Simulation summary

Si5Ge3 (P-43m) (+2.4% biaxial strain in the (111) plane) was studied in GW (G0W0 from PBE), where its computed smallest direct gap equals 0.767 eV.